Calculated properties

Calculations on the gas-phase reaction CH3C(NH)NH2 → NH2CNH + CH3 with r2SCAN-D4//PBE0-D3(BJ) (remark: not checked against measurements) yield a Δ_rH(298 K) of 345.2 kJ/mol.